First-principles data

Pb4S3Te in #12
functional: r²SCAN
volume: 28.5 Å3/atom

C7H7IN2O in #2, at 2 GPa
functional: PET-OMat-S+D3(BJ) (machine-learned potential)
volume: 10.0 Å3/atom

LiSc2BiO6 in #146, R3 order with 75% unlike pairs
functional: GGA-PBEsol
volume: 11.9 Å3/atom

Cu2HgSiS4 in #121
functional: PET-MAD-S 1.6+D3(BJ) (machine-learned potential)
volume: 18.9 Å3/atom

Co2RhNi2Al5 in #38, +1% biaxial strain in the (010) plane
functional: PET-OMat-S (machine-learned potential)
volume: 12.4 Å3/atom

GeC2P4 in Pn-3m
functional: r²SCAN
volume: 64.8 Å3/atom

ZnSnBi2 in #123
functional: PET-OMat-S (machine-learned potential)
volume: 27.4 Å3/atom

bismuth oxytelluride in #139, -0.5% uniaxial strain along [110]
functional: r²SCAN
volume: 20.3 Å3/atom

Mo4SiC2P in #187
functional: rVV10
volume: 13.1 Å3/atom

HfIrNi in #63
functional: HISS
volume: 15.5 Å3/atom

MgHg3Se3Te in #25
functional: SCAN
volume: 24.1 Å3/atom

Sn3Ge7Si2 in Cm
functional: r²SCAN
volume: 25.1 Å3/atom

ZrAgGa in #189
functional: LDA
volume: 17.6 Å3/atom

Zr3SiO8 in I-42m
functional: vdW-DF
volume: 11.3 Å3/atom

Ru10CuPd in #187
functional: GGA-PBEsol
volume: 13.3 Å3/atom

Fe9Al2In in #164
functional: PET-OMat-S (machine-learned potential)
volume: 12.8 Å3/atom